First-principles data

When one F atom on unsupported defective graphene (single C vacancy) is calculated with r2SCAN+rVV10 (remark: only between two bound sites, not for getting free), the zero-point correction to the barrier to pass through the sheet from where it lands is -0.02 eV.